monoclinic HfO2 (space group P21/c), F on O's site next to In on Hf's site, in its lowest form at each charge / HSEsol (remark: not checked against measurements) / transition level above valence band (+1/0): 0.29 eV / pressure coefficient of the transition level's height above the valence band (+1/0): 4 meV/GPa / pressure coefficient of the transition level's depth below the conduction band (+1/0): 8 meV/GPa